{"compound": "monoclinic YAl3N4", "space_group": "Cm, No. 8", "system": "Hf on the Al site (HfAl), chemically ordered alloy, 2a site, 4 N neighbors, mean bond length 1.95 Å", "method": "DFT-HSE06", "distance from the Hf atom to its nearest neighbour, N (charge +1) [Å]": 2.01, "displacement of the Hf atom from the lattice site (charge +1) [Å]": 0.16, "distance from the Hf atom to its nearest neighbour, N (charge 0) [Å]": 2.05, "displacement of the Hf atom from the lattice site (charge 0) [Å]": 0.17}